| Formula | Method | Remark | Forward activation barrier from the adsorbed reactant [eV] |
|---|---|---|---|
| elementary step OCH(O)NCHO* + * → NCHO* + HCOO* on Cu(111) | optB88-vdW//rev-vdW-DF2 | the same calculation in rev-vdW-DF2 missed its lab check | 0.46 |
| elementary step CCCCC* → CCC* + C2* on CoSi(100) with mixed Co/Si termination | RPBE//rev-vdW-DF2 | - | 1.11 |